Computed values

zincochromite (ZnCr2O4)
functional: HSE06
remark: the highest of several
long-wavelength LO phonon frequency ω_LO: 721 cm-1

rock-salt LaS (Fm-3m)
functional: HSE06
remark: the same as its TO mode, since it is a metal in this method
long-wavelength LO phonon frequency ω_LO: 264 cm-1